Calculated properties

Task: estimate the DFT (r2SCAN) result for BeHg2Mg2S8Zn3 [Pm].
Answer: onset energy of strong light absorption (abs. coeff. 10/μm) 3.257 eV, reflectance at 589 nm 19.08 %, real part of the complex refractive index at 589 nm 2.540, extinction coefficient k at 589 nm 0.153, real part of the complex refractive index at 193 nm 2.594 and extinction coefficient k at 193 nm 1.414

Q: What does hybrid DFT (HSE06) give for Au2Se4SnSr [I222] (at 4 GPa)?
A: The calculated smallest valence-to-conduction band gap at the same k-point is 1.035 eV.

Task: estimate the MACE-MPA-0 (machine-learned potential) result for CoCu4Al2 [I4mm].
Answer: volume 13 Å3/atom

Task: estimate the DFT (PBEsol) result for Co3InSc2 [P6_3/mmc].
Answer: B_0 126 GPa

Task: estimate the LAK result for BrClH4Hg2N2 [Pmm2] (+1.2% biaxial strain in the (001) plane).
Answer: average electron effective mass 0.49 mₑ

Task: estimate the GAM result for Mg4S7Sn3 [Imm2].
Answer: orientationally averaged effective hole mass (harmonic average) 0.375 mₑ

Task: estimate the HSE06+D3(BJ) result for Se4Te2Ti2Zr [P-3m1].
Answer: electronic density of states near the Fermi level (within about 0.2 eV) 0.146 states/eV per atom

Task: estimate the PET-OMat-S (machine-learned potential) result for PbTe2Zn [P4/mmm].
Answer: formation energy 0.0 eV per atom

Task: estimate the hybrid DFT (HSE06) result for ordered RbZn1.5Cd2.5PAs2 [Fmm2] (on the lattice of Cs2Zn3Cd5P2As4).
Answer: calculated smallest valence-to-conduction band gap at the same k-point 0.946 eV

Q: What does DFT (PBEsol) give for Ca4TiN4 [P-1] (-2% uniaxial strain along [001])?
A: The orientationally averaged effective hole mass (harmonic average) is 1.356 mₑ, the energy relative to the unstrained structure is 1.605 meV per atom and the σ (uniaxial, tension positive) is -1.521 GPa.

Task: estimate the GW (G₀W₀@HSE06) result for AlB4N3P2 [R3m].
Answer: onset energy of strong light absorption (abs. coeff. 10/μm) 5.393 eV, reflectance at 589 nm 18.12 %, real part of the complex refractive index at 589 nm 2.482, extinction coefficient k at 589 nm 0.000, real part of the complex refractive index at 193 nm 3.399 and extinction coefficient k at 193 nm 0.651

Task: estimate the EV93 result for Cd6S5Se [P31m].
Answer: orientationally averaged effective hole mass (harmonic average) 0.470 mₑ